Simulation summary

Task: estimate the DFT-r2SCAN result for an In atom (bonded to 5 O; 3.25 Å from the defect) at an O vacancy holding one H (charge +1; as H on metal; the missing O was bonded to 1 In and 2 Zn; nearest metals Zn at 1.9 Å, Zn at 2.0 Å, In at 2.1 Å, In at 3.3 Å and Ga at 3.4 Å) in amorphous In-Ga-Zn oxide (In:Ga:Zn = 3:1:2) (remark: not checked against measurements; a learned potential made the glass; without the cell's charged background, about 0.2 eV higher per unit of positive charge; with the core hole its sign may differ).
Answer: initial-state chemical shift of the In 1s binding energy from its mean in the defect-free film 0.50 eV and initial-state ΔBE(In 1s) vs. the same atom without the defect 0.10 eV

Q: What does DFT-r2SCAN give for an In atom (with a share of the trapped electrons; neighbours O at 2.12, 2.14, 2.20 and 2.25 Å; H at 1.80 Å; nearest metal In at 3.10 Å; 1.8 Å from the defect) at an O vacancy with one H 2.6 Å away (charge -1; as H on metal; the missing O was bonded to 2 In and 1 Ga; the metals nearest to the vacant site are Ga at 1.6 Å, In at 1.9 Å, In at 2.0 Å, Ga at 3.6 Å and In at 3.7 Å) in a-In-Ga-O (cation ratio In:Ga = 1:1) (remark: not checked against measurements; a learned potential made the glass; metals trap two of the electrons, and in HSE06 such forms are almost never as stable as charge +1; without the cell's charged background, about 0.2 eV higher per unit of positive charge; with the core hole its sign may differ)?
A: The initial-state chemical shift of the In 1s binding energy from its mean in the defect-free film is -0.18 eV and the initial-state ΔBE(In 1s) vs. the same atom without the defect is -0.18 eV.

Q: What does DFT-r2SCAN give for an In atom (neighbours O at 2.09, 2.12, 2.12, 2.13, 2.25 and 2.46 Å; nearest metal In at 3.10 Å; 2.59 Å from the defect) at interstitial H (charge +1; as a hydroxyl; nearest metals In at 2.5 Å, In at 2.6 Å, In at 2.6 Å, In at 2.8 Å and In at 3.1 Å) in amorphous indium gallium zinc oxide with an atomic ratio of In:Ga:Zn = 10:1:1 (remark: not checked against measurements; a learned potential made the glass; includes a lasting rearrangement of the glass; without the cell's charged background, about 0.2 eV higher per unit of positive charge; with the core hole its sign may differ)?
A: The initial-state chemical shift of the In 1s binding energy from its mean in the defect-free film is -0.14 eV and the initial-state ΔBE(In 1s) vs. the same atom without the defect is 0.20 eV.

Task: estimate the DFT-r2SCAN result for an In atom (bonded to 5 O; to 6 O without the defect; 2.25 Å from the defect) at an O vacancy (charge +2; the missing O was bonded to 3 In; nearest metals In at 2.3 Å, In at 2.3 Å, In at 2.6 Å, In at 3.0 Å and In at 3.5 Å) in In2O3 (amorphous) (remark: not checked against measurements; a learned potential made the glass; includes a lasting rearrangement of the glass; without the cell's charged background, about 0.2 eV higher per unit of positive charge; with the core hole its sign may differ).
Answer: initial-state chemical shift of the In 1s binding energy from its mean in the defect-free film 0.64 eV and initial-state ΔBE(In 1s) vs. the same atom without the defect 0.41 eV

Task: estimate the DFT-r2SCAN result for an In atom (with a share of the trapped electrons; neighbours O at 2.07, 2.17, 2.21 and 2.23 Å; nearest metal Zn at 3.04 Å; 1.83 Å from the defect) at an O vacancy with one H 3.8 Å away (charge -1; as H on metal; the missing O was bonded to 1 Ga and 2 Zn; the metals nearest to the vacant site are In at 1.6 Å, In at 1.8 Å, Zn at 1.9 Å, Zn at 3.5 Å and In at 3.6 Å) in amorphous indium gallium zinc oxide with an atomic ratio of In:Ga:Zn = 5:1:3 (remark: not checked against measurements; a learned potential made the glass; it may ionize in a larger cell; metals trap two of the electrons, and in HSE06 such forms are almost never as stable as charge +1; without the cell's charged background, about 0.2 eV higher per unit of positive charge; with the core hole its sign may differ).
Answer: initial-state chemical shift of the In 1s binding energy from its mean in the defect-free film 0.07 eV and initial-state ΔBE(In 1s) vs. the same atom without the defect -0.24 eV

Task: estimate the DFT-r2SCAN result for an In atom (with a share of the trapped electrons; neighbours O at 2.19, 2.19, 2.32 and 2.42 Å; nearest metal Ga at 2.59 Å; 1.88 Å from the defect) at an O vacancy (charge 0; the missing O was bonded to 2 In, 1 Ga and 1 Zn; nearest metals In at 1.9 Å, Ga at 2.2 Å, Zn at 2.4 Å, In at 2.8 Å and Ga at 3.5 Å) in amorphous indium gallium zinc oxide with an atomic ratio of In:Ga:Zn = 2:3:1 (remark: not checked against measurements; a learned potential made the glass; with the core hole its sign may differ).
Answer: initial-state chemical shift of the In 1s binding energy from its mean in the defect-free film 0.33 eV and initial-state ΔBE(In 1s) vs. the same atom without the defect 0.19 eV

Task: estimate the DFT-r2SCAN result for an In atom (bonded to 6 O; 2.46 Å from the defect) at interstitial H (charge -1; as a hydroxyl; nearest metals In at 2.5 Å, In at 2.5 Å, Zn at 2.5 Å, In at 2.8 Å and In at 3.0 Å) in amorphous indium gallium zinc oxide with an atomic ratio of In:Ga:Zn = 4:1:1 (remark: not checked against measurements; a learned potential made the glass; metals trap two of the electrons, and in HSE06 such forms are almost never as stable as charge +1; includes a lasting rearrangement of the glass; without the cell's charged background, about 0.2 eV higher per unit of positive charge; with the core hole its sign may differ).
Answer: initial-state chemical shift of the In 1s binding energy from its mean in the defect-free film 0.37 eV and initial-state ΔBE(In 1s) vs. the same atom without the defect 0.31 eV

Q: What does DFT-r2SCAN give for an In atom (bonded to 5 O; to 6 O without the defect; 2.50 Å from the defect) at an O vacancy (charge +2; the missing O was bonded to 2 In and 2 Zn; nearest metals Zn at 2.2 Å, In at 2.5 Å, Zn at 2.6 Å, In at 2.7 Å and Zn at 3.6 Å) in amorphous indium gallium zinc oxide with an atomic ratio of In:Ga:Zn = 3:1:1 (remark: not checked against measurements; a learned potential made the glass; without the cell's charged background, about 0.2 eV higher per unit of positive charge; with the core hole its sign may differ)?
A: The initial-state chemical shift of the In 1s binding energy from its mean in the defect-free film is 0.44 eV and the initial-state ΔBE(In 1s) vs. the same atom without the defect is 0.58 eV.

Q: What does DFT-r2SCAN give for an In atom (bonded to 6 O; 2.50 Å from the defect) at an O vacancy with one H 4.1 Å away (charge -1; as H on metal; the missing O was bonded to 2 In and 2 Zn; the metals nearest to the vacant site are Zn at 1.6 Å, In at 1.8 Å, In at 2.5 Å, In at 3.1 Å and Zn at 3.3 Å) in a-In-Zn-O (cation ratio In:Zn = 1:1) (remark: not checked against measurements; a learned potential made the glass; metals trap two of the electrons, and in HSE06 such forms are almost never as stable as charge +1; without the cell's charged background, about 0.2 eV higher per unit of positive charge; with the core hole its sign may differ)?
A: The initial-state chemical shift of the In 1s binding energy from its mean in the defect-free film is -0.17 eV and the initial-state ΔBE(In 1s) vs. the same atom without the defect is 0.23 eV.

Task: estimate the DFT-r2SCAN result for an In atom (with a share of the trapped electrons; neighbours O at 2.10, 2.25, 2.25, 2.44 and 2.44 Å; nearest metal In at 2.78 Å; 3.85 Å from the defect) at interstitial H (charge -1; as a hydroxyl; nearest metals In at 2.7 Å, In at 2.7 Å, In at 2.9 Å, In at 3.3 Å and In at 3.3 Å) in a-In-Zn-O (cation ratio In:Zn = 5:1) (remark: not checked against measurements; a learned potential made the glass; metals trap two of the electrons, and in HSE06 such forms are almost never as stable as charge +1; includes a lasting rearrangement of the glass; without the cell's charged background, about 0.2 eV higher per unit of positive charge; with the core hole its sign may differ).
Answer: initial-state chemical shift of the In 1s binding energy from its mean in the defect-free film 0.35 eV and initial-state ΔBE(In 1s) vs. the same atom without the defect 0.07 eV

Task: estimate the DFT-r2SCAN result for an In atom (bonded to 6 O; to 5 O without the defect; 2.65 Å from the defect) at interstitial H (charge +1; as a hydroxyl; nearest metals Ga at 2.5 Å, In at 2.7 Å, Ga at 2.9 Å, In at 3.1 Å and Zn at 3.1 Å) in amorphous phase of InGaZnO4 (3 K/ps quench) (remark: not checked against measurements; a learned potential made the glass; without the cell's charged background, about 0.2 eV higher per unit of positive charge; with the core hole its sign may differ).
Answer: initial-state chemical shift of the In 1s binding energy from its mean in the defect-free film -0.25 eV and initial-state ΔBE(In 1s) vs. the same atom without the defect 0.26 eV

Q: What does DFT-r2SCAN give for an In atom (bonded to 6 O; 2.07 Å from the defect) at an O vacancy (charge +2; the missing O was bonded to 2 In and 1 Ga; nearest metals In at 2.0 Å, In at 2.1 Å, Ga at 2.4 Å, In at 2.9 Å and Ga at 3.4 Å) in a-In-Ga-O (cation ratio In:Ga = 2:1) (remark: not checked against measurements; a learned potential made the glass; includes a lasting rearrangement of the glass; without the cell's charged background, about 0.2 eV higher per unit of positive charge; with the core hole its sign may differ)?
A: The initial-state chemical shift of the In 1s binding energy from its mean in the defect-free film is -0.04 eV and the initial-state ΔBE(In 1s) vs. the same atom without the defect is 0.05 eV.

Task: estimate the DFT-r2SCAN result for an In atom (bonded to 5 O; 2.90 Å from the defect) at interstitial H (charge +1; as a hydroxyl; nearest metals Zn at 2.3 Å, Zn at 2.3 Å, Zn at 2.6 Å, Zn at 2.6 Å and Zn at 2.7 Å) in amorphous In-Zn oxide (In:Zn = 1:5) (remark: not checked against measurements; a learned potential made the glass; without the cell's charged background, about 0.2 eV higher per unit of positive charge; with the core hole its sign may differ).
Answer: initial-state chemical shift of the In 1s binding energy from its mean in the defect-free film 0.04 eV and initial-state ΔBE(In 1s) vs. the same atom without the defect -0.10 eV

Task: estimate the DFT-r2SCAN result for an In atom (bonded to 6 O; 2.57 Å from the defect) at interstitial H (charge -1; as a hydroxyl; nearest metals In at 2.6 Å, In at 2.6 Å, Zn at 2.8 Å, In at 2.9 Å and Zn at 3.1 Å) in amorphous indium gallium zinc oxide with an atomic ratio of In:Ga:Zn = 2:1:2 (remark: not checked against measurements; a learned potential made the glass; it may ionize in a larger cell; metals trap two of the electrons, and in HSE06 such forms are almost never as stable as charge +1; without the cell's charged background, about 0.2 eV higher per unit of positive charge; with the core hole its sign may differ).
Answer: initial-state chemical shift of the In 1s binding energy from its mean in the defect-free film -0.42 eV and initial-state ΔBE(In 1s) vs. the same atom without the defect -0.06 eV

Q: What does DFT-r2SCAN give for an In atom (with a share of the trapped electrons; neighbours O at 2.12, 2.15, 2.18 and 2.44 Å; nearest metal In at 2.84 Å; 4.49 Å from the defect) at interstitial H (charge -1; as a hydroxyl; nearest metals Ga at 2.3 Å, Ga at 2.3 Å, Zn at 2.8 Å, Zn at 3.0 Å and In at 3.0 Å) in amorphous indium gallium zinc oxide with an atomic ratio of In:Ga:Zn = 1:2:1 (remark: not checked against measurements; a learned potential made the glass; metals trap two of the electrons, and in HSE06 such forms are almost never as stable as charge +1; includes a lasting rearrangement of the glass; without the cell's charged background, about 0.2 eV higher per unit of positive charge; with the core hole its sign may differ)?
A: The initial-state chemical shift of the In 1s binding energy from its mean in the defect-free film is 0.15 eV and the initial-state ΔBE(In 1s) vs. the same atom without the defect is 0.39 eV.

Q: What does DFT-r2SCAN give for an In atom (bonded to 6 O; 3.93 Å from the defect) at an O vacancy (charge +2; the missing O was bonded to 3 In and 1 Ga; nearest metals In at 2.0 Å, In at 2.0 Å, Ga at 2.2 Å, In at 2.6 Å and Ga at 3.7 Å) in a-In-Ga-O (cation ratio In:Ga = 3:1) (remark: not checked against measurements; a learned potential made the glass; without the cell's charged background, about 0.2 eV higher per unit of positive charge; with the core hole its sign may differ)?
A: The initial-state chemical shift of the In 1s binding energy from its mean in the defect-free film is 0.03 eV and the initial-state ΔBE(In 1s) vs. the same atom without the defect is 0.06 eV.

Q: What does DFT-r2SCAN give for an In atom (bonded to 6 O; 2.65 Å from the defect) at interstitial H (charge +1; as a hydroxyl; nearest metals Zn at 2.3 Å, Zn at 2.5 Å, In at 2.7 Å, In at 2.7 Å and In at 2.7 Å) in amorphous In-Zn oxide (In:Zn = 1:2) (remark: not checked against measurements; a learned potential made the glass; without the cell's charged background, about 0.2 eV higher per unit of positive charge; with the core hole its sign may differ)?
A: The initial-state chemical shift of the In 1s binding energy from its mean in the defect-free film is 0.00 eV and the initial-state ΔBE(In 1s) vs. the same atom without the defect is 0.19 eV.

Task: estimate the DFT-r2SCAN result for an In atom (neighbours O at 2.07, 2.20, 2.25 and 2.36 Å; H at 1.76 Å; nearest metal In at 3.29 Å; 1.76 Å from the defect) at an O vacancy holding two H (charge 0; as two H on metals; the missing O was bonded to 3 In and 1 Zn; nearest metals In at 2.0 Å, Zn at 2.3 Å, In at 2.5 Å, In at 2.5 Å and Zn at 2.6 Å) in amorphous indium gallium zinc oxide with an atomic ratio of In:Ga:Zn = 2:1:3 (remark: not checked against measurements; a learned potential made the glass; with the core hole its sign may differ).
Answer: initial-state chemical shift of the In 1s binding energy from its mean in the defect-free film 0.49 eV and initial-state ΔBE(In 1s) vs. the same atom without the defect 0.25 eV

Q: What does DFT-r2SCAN give for an In atom (bonded to 5 O; to 6 O without the defect; 2.28 Å from the defect) at an O vacancy (charge +2; the missing O was bonded to 3 In; nearest metals In at 2.0 Å, In at 2.3 Å, In at 2.4 Å, Ga at 3.1 Å and Ga at 3.4 Å) in amorphous indium gallium zinc oxide with an atomic ratio of In:Ga:Zn = 3:2:1 (remark: not checked against measurements; a learned potential made the glass; without the cell's charged background, about 0.2 eV higher per unit of positive charge; with the core hole its sign may differ)?
A: The initial-state chemical shift of the In 1s binding energy from its mean in the defect-free film is 0.41 eV and the initial-state ΔBE(In 1s) vs. the same atom without the defect is 0.41 eV.

Task: estimate the DFT-r2SCAN result for an In atom (bonded to 5 O; 3.19 Å from the defect) at interstitial H (charge +1; as a hydroxyl; nearest metals Ga at 2.5 Å, In at 2.6 Å, Ga at 2.7 Å, Ga at 2.8 Å and In at 3.2 Å) in a-In-Ga-O (cation ratio In:Ga = 1:2) (remark: not checked against measurements; a learned potential made the glass; without the cell's charged background, about 0.2 eV higher per unit of positive charge; with the core hole its sign may differ).
Answer: initial-state chemical shift of the In 1s binding energy from its mean in the defect-free film 0.10 eV and initial-state ΔBE(In 1s) vs. the same atom without the defect 0.19 eV

Task: estimate the DFT-r2SCAN result for an In atom (bonded to 5 O; 3.63 Å from the defect) at an O vacancy holding two H (charge 0; as two H on metals; the missing O was bonded to 4 Zn; nearest metals Zn at 1.7 Å, Zn at 2.0 Å, Zn at 2.5 Å, Zn at 3.1 Å and Zn at 3.4 Å) in a-In-Zn-O (cation ratio In:Zn = 1:3) (remark: not checked against measurements; a learned potential made the glass; includes a lasting rearrangement of the glass; with the core hole its sign may differ).
Answer: initial-state chemical shift of the In 1s binding energy from its mean in the defect-free film 0.17 eV and initial-state ΔBE(In 1s) vs. the same atom without the defect -0.13 eV

Q: What does DFT-r2SCAN give for an In atom (with a share of the trapped electrons; neighbours O at 2.15, 2.25, 2.26, 2.26 and 2.47 Å; nearest metal Zn at 2.60 Å; 4.14 Å from the defect) at interstitial H (charge -1; as a hydroxyl; nearest metals Zn at 2.5 Å, Zn at 2.5 Å, Zn at 2.7 Å, Ga at 2.8 Å and In at 3.1 Å) in amorphous indium gallium zinc oxide with an atomic ratio of In:Ga:Zn = 1:1:2 (remark: not checked against measurements; a learned potential made the glass; it may ionize in a larger cell; metals trap two of the electrons, and in HSE06 such forms are almost never as stable as charge +1; includes a lasting rearrangement of the glass; without the cell's charged background, about 0.2 eV higher per unit of positive charge; with the core hole its sign may differ)?
A: The initial-state chemical shift of the In 1s binding energy from its mean in the defect-free film is -0.32 eV and the initial-state ΔBE(In 1s) vs. the same atom without the defect is 0.25 eV.

Task: estimate the DFT-r2SCAN result for an In atom (with a share of the trapped electrons; neighbours O at 2.11, 2.14, 2.20 and 2.38 Å; nearest metal Ga at 2.75 Å; 5.27 Å from the defect) at interstitial H (charge -1; as a hydroxyl; nearest metals Zn at 2.4 Å, Zn at 2.4 Å, Zn at 2.4 Å, Ga at 2.6 Å and In at 2.7 Å) in amorphous indium gallium zinc oxide with an atomic ratio of In:Ga:Zn = 5:1:6 (remark: not checked against measurements; a learned potential made the glass; it may ionize in a larger cell; metals trap two of the electrons, and in HSE06 such forms are almost never as stable as charge +1; includes a lasting rearrangement of the glass; without the cell's charged background, about 0.2 eV higher per unit of positive charge; with the core hole its sign may differ).
Answer: initial-state chemical shift of the In 1s binding energy from its mean in the defect-free film 0.15 eV and initial-state ΔBE(In 1s) vs. the same atom without the defect 0.04 eV

Task: estimate the DFT-r2SCAN result for an In atom (bonded to 6 O; 3.15 Å from the defect) at an O vacancy (charge +2; the missing O was bonded to 2 In and 2 Zn; nearest metals Zn at 2.1 Å, In at 2.4 Å, Zn at 2.5 Å, In at 2.7 Å and In at 3.2 Å) in a-In-Zn-O (cation ratio In:Zn = 2:1) (remark: not checked against measurements; a learned potential made the glass; without the cell's charged background, about 0.2 eV higher per unit of positive charge; with the core hole its sign may differ).
Answer: initial-state chemical shift of the In 1s binding energy from its mean in the defect-free film 0.55 eV and initial-state ΔBE(In 1s) vs. the same atom without the defect 0.08 eV